Simulation summary

| Formula | Space group | Functional | Vibrations' share of the magnesium compound's zinc blende above its rock salt, at 1000 K [meV per formula unit] |
|---|---|---|---|
| wurtzite ZnSe | P63mc | DFT-r2SCAN | 22 |